{"formula": "Al4 As1 Sb3", "sg": "P-43m", "case": "Cl_{i}, an ordered alloy, with the pure elements as reservoirs", "xc": "rev-vdW-DF2 with HSE06 band edges", "remark": "a lower state may be missing; not checked against measurements", "formation energy ΔEf with the Fermi level at the center of the bandgap [eV]": 0.22, "preferred defect charge q with the electron chemical potential at mid-gap [e]": -1}
{"formula": "MgZnSe2", "sg": "P-4m2", "case": "Ir on Mg's site, an ordered alloy, with the pure elements as reservoirs", "xc": "HSE06", "remark": "a hybrid suits this metal reservoir poorly; not checked against measurements", "formation energy ΔEf with the Fermi level at the center of the bandgap [eV]": 4.36, "preferred defect charge q with the electron chemical potential at mid-gap [e]": 0.00, "defect formation energy ΔHD,q (q = +2, EF = EV) [eV]": 2.95, "defect formation energy ΔHD,q (q = +1, EF = EV) [eV]": 3.34, "defect formation energy ΔHD,q (q = 0, EF = EV) [eV]": 4.36, "defect formation energy ΔHD,q (q = -1, EF = EV) [eV]": 6.88}